Computed values

SnTi3O8 (P2/m, monoclinic)
functional: r²SCAN
electronic dielectric permittivity ε_el (r2SCAN meta-GGA): 6.06

FeV20Si4C7 (Cmm2, orthorhombic), (111) surface
functional: r²SCAN
surface formation energy: 2.87 J m⁻²

O3-NaScO2 (R-3m), (10-14) surface
functional: r²SCAN
surface formation energy: 0.88 J m⁻²

InHgAsTe (R3m, rhombohedral)
functional: r2SCAN+rVV10
volumetric mass density: 6.88 g/cc
formation energy with respect to competing phases: 26 meV per atom
cohesive energy E_c: 2.47 eV atom⁻¹
density of states at the Fermi level: 0.01 per eV per atom

Fe3NiSi (P213), (111) surface
functional: r²SCAN
r²SCAN ΔE_ads(O): -1.754 eV

Ir7ScMg8F48 (R-3, rhombohedral)
functional: HSE06
calculated energy band gap: 0.00 eV

SrSiN2 (P21/c, monoclinic), Au in an interstitial position
functional: r2SCAN, against HSE06's band edges
donor CTL below the CB minimum: 1.32 eV
ionization energy of the deepest defect level, measured from the nearer band edge: 1.32 eV

Sc6F (P-31m, trigonal)
functional: r²SCAN
remark: the magnetic order is undecided
largest atom-resolved magnetic moment: 0.15 μ_B
magnetization: 0.19 T
spin polarization ratio at the Fermi energy (absolute value): 38 %
E(lowest non-FM order) − E(FM): 0.0 meV per magnetic atom

Y2SrO (R-3m, rhombohedral)
functional: r2SCANh
calculated energy band gap: 0.00 eV

Ga2Co3Mn3 (R3m, rhombohedral), (11-20) surface
functional: RPBE
RPBE-calculated hydrogen adsorption energy ΔE_H*: -0.72 eV
ΔE_ads(OH) at the RPBE level: -0.70 eV
RPBE adsorption energy of H relative to that of OH: -0.01 eV

AlGe (P21/c)
functional: r²SCAN
mean atomic volume: 21.0 Å³/atom

AlTaTiC (P-3m1, trigonal)
functional: r²SCAN
formation energy from the elements: -0.70 eV atom⁻¹

L10 NiFe, (100) surface
functional: r²SCAN
surface formation energy: 2.57 J m⁻²

GaTi2N (P63/mmc, hexagonal)
functional: r²SCAN
shear modulus of elasticity: 121 GPa
modulus of elasticity: 294 GPa

NaCuIn2Te4 (I-4), (100) surface
functional: r2SCAN+rVV10
surface formation energy: 0.41 J m⁻²

Ni2MgLaSi2 (P-3m1, trigonal), (10-12) surface
functional: RPBE
RPBE-calculated nitrogen adsorption energy ΔE_N*: -0.84 eV